Computed values

Task: estimate the r²SCAN result for Al2O3 (space group R-3c) (corundum-type structure, in biaxial tension in (0001), equal strains in the plane, free along its normal).
Answer: stiffness of the softest long-wavelength acoustic wave (at 10% biaxial strain) 57.4 GPa and stiffness of the softest long-wavelength acoustic wave (at 14% biaxial strain) 15.9 GPa

Q: What does r²SCAN on r²SCAN+rVV10 geometries give for a Cl atom (in ClSi; bonded to Si) of reacted SiCl2 (split into ClSi (on Ir) and Cl (on Ir)) on adsorbate-free Ir(111) (coverage 0.98 per nm²) (remark: other products may be lower)?
A: The Bader charge of Cl (ground state) is -0.73 e, the Bader charge of Cl (with the core hole, counting its charge) is -0.07 e and the adsorbate's gain of Bader electrons with the core hole (which overstates the charge transfer) is 0.92.

Q: What does r²SCAN+rVV10 give for an unsupported w-ZnO(10-10) film (P6_3mc, 6 cation layers) (2×1 cell, with 1 × (3 O replaced by 2 N) on each face per 34 Å² cell) (remark: not checked against measurements)?
A: The polar displacement in the film's middle as a share of the bulk's (along the bulk's direction) is 99 %, the polar displacement of the cations relative to the anions in the film's middle (in-plane magnitude) is 0.619 Å and the polar displacement of the cations relative to the anions in the film's middle (out-of-plane magnitude) is 0.000 Å.

Q: What does optB88-vdW//rev-vdW-DF2 give for Co2P (space group Pnma) (remark: not checked against measurements; a lower electronic state may exist)?
A: The formation energy (from solid Co and black phosphorus) is -0.47 eV/atom.

Q: What does RPBE ΔSCF on r²SCAN+rVV10 geometries give for a Si atom (in ClH2Si; bonded to 2 H and Cl, and to 3 Cu of the surface) of reacted SiH3Cl (split into ClH2Si (on Cu) and H (on Cu)) on bare Cu(111) (coverage 1.14 per nm²) (remark: its lab check passed, but had no case like this; other products may be lower)?
A: The core-level Si 2p3/2 binding energy (from the Fermi level, calibrated to one measured line) is 100.28 eV.

Q: What does RPBE//rev-vdW-DF2 give for an adlayer of dmbd on Ru(10-15) (1.35 nm² cell, dmbd: 2,3-dimethylbutadiene) (remark: not checked against measurements)?
A: The mean adsorption energy per adsorbate (negative if bound) (0.7 per nm²) is -1.66 eV, the mean adsorption energy per adsorbate (negative if bound) (1.5 per nm²) is -1.51 eV, the mean adsorption energy per adsorbate (negative if bound) (2.2 per nm²) is -0.83 eV and the mean adsorption energy per adsorbate (negative if bound) (3.0 per nm²) is -0.45 eV.

Q: What does HSE06 on r²SCAN geometries give for an In atom (bonded to 5 O; 3.65 Å from the defect) at an O vacancy holding one H (charge -1; as H on metal; the missing O was bonded to 1 Ga and 2 Zn; nearest metals Ga at 1.5 Å, Zn at 1.7 Å, Zn at 1.8 Å, Zn at 2.7 Å and Ga at 3.3 Å) in amorphous indium gallium zinc oxide with an atomic ratio of In:Ga:Zn = 1:3:6 (remark: such values missed their lab check, which had only other elements; a learned potential made the glass; metals trap two of the electrons, and in HSE06 such forms are almost never as stable as charge +1; the sign means little, as η is near 1)?
A: The quadrupole coupling C_Q of ¹¹⁵In is -137 MHz.

Q: What does r²SCAN give for a Ga atom (bonded to 4 O; 3.76 Å from the defect) at an O vacancy (charge 0; the missing O was bonded to 1 In, 1 Ga and 1 Zn; nearest metals Ga at 1.5 Å, Zn at 1.7 Å, In at 2.1 Å, Ga at 2.8 Å and Ga at 3.3 Å) in low-density amorphous InGaZnO4 (5.53 g/cm³) (remark: not checked against measurements; a learned potential made the glass; with the core hole its sign may differ)?
A: The initial-state Ga 1s binding-energy shift (relative to its element's mean in the defect-free film) is 0.49 eV and the initial-state Ga 1s binding-energy shift (relative to the same atom without the defect) is 0.05 eV.

Task: estimate the LAK on r²SCAN geometries result for an In atom (bonded to 5 O at 2.07 to 2.22 Å) in amorphous indium gallium zinc oxide with an atomic ratio of In:Ga:Zn = 1:1:2 (defect-free, quenched sample 3) (remark: such values missed their lab check, which had only other elements; a learned potential made the glass).
Answer: quadrupole coupling C_Q of ¹¹⁵In -166 MHz

Task: estimate the r²SCAN-D4//ωB97X-D3(BJ) result for gaseous MoEt⁻ (quintet, anion of: ethylmolybdenum) (remark: the singlet is spin-contaminated, so the true gap may differ much).
Answer: electronic energy of the singlet relative to the quintet 0.59 eV

Q: What does PBE0-D3(BJ)//ωB97X-D3(BJ) give for the MoO2I2···CH3 pre-reaction complex for gas-phase abstraction leading to MoO2I + CH3I (doublet) (remark: not checked against measurements)?
A: The enthalpy at 298 K relative to the separated reactants is 3.1 kJ/mol.

Q: What does r²SCAN ΔSCF on r²SCAN+rVV10 geometries give for a C atom (bonded to 3 F and C; C-F 1.34 to 1.35 Å, C-C 1.53 Å) of intact adsorbed hexafluoroacetylacetone (enol) on β-Si3N4 (0001) with surface densities of 6.0 nm⁻² for NH2 and 6.0 nm⁻² for NH (coverage 0.67 per nm²) (remark: its lab check passed, but had no case like this; at best metastable, as a reacted form is lower; less sure, as electrons probably drifted into a level that the hole pulls down)?
A: The core-level C 1s binding energy (from the vacuum level of the adsorbate-free surface, calibrated to one measured line) is 295.60 eV.

Task: estimate the r²SCAN+rVV10//PBE0-D3(BJ) result for the gas-phase reaction Nb(CH3O)5 → NbH(CH3O)4 + HCHO (remark: not checked against measurements).
Answer: reaction enthalpy at 298 K 220.9 kJ/mol

Q: What does a collision-limit estimate on CCSD(T)//PBE0-D3(BJ) give for the gas-phase reaction [Ga(SH)3]2 → 2 Ga(SH)3 (remark: not checked against measurements)?
A: The log10 of an upper bound on the high-pressure rate constant in s⁻¹ (200 °C) is 8.7, the log10 of an upper bound on the high-pressure rate constant in s⁻¹ (300 °C) is 10.4 and the log10 of an upper bound on the high-pressure rate constant in s⁻¹ (400 °C) is 11.7.

Task: estimate the r²SCAN on r²SCAN+rVV10 geometries result for an m-ZrO2 (111) slab in vacuum (P21/c, 5 cation layers) (with 1 H2O taken up on each face per 49 Å² cell) (remark: the same calculation in r2SCAN+rVV10 missed its lab check).
Answer: surface energy (mean of both faces, relative to the crystal and free H2O at 0 K) 0.82 J/m2 and energy change from the bare film (per H2O taken up, negative if favorable) -1.591 eV

Task: estimate the PBEsol + Boltzmann transport with a constant relaxation time result for SrNi5P3 (space group Cmcm) (r2SCAN structure, axes a < c < b) (remark: the same calculation in r2SCAN missed its lab check on Hall coefficients for a constant mean free path; a component's sign depends on the scattering that is assumed).
Answer: ordinary weak-field Hall coefficient at 295 K (negative if electron-like) (field along a) 3.74 ×10⁻¹⁰ m³/C, ordinary weak-field Hall coefficient at 295 K (negative if electron-like) (field along b) 0.400 ×10⁻¹⁰ m³/C, ordinary weak-field Hall coefficient at 295 K (negative if electron-like) (field along c) 2.36 ×10⁻¹⁰ m³/C and ordinary weak-field Hall coefficient at 295 K (negative if electron-like) (averaged over directions) 2.17 ×10⁻¹⁰ m³/C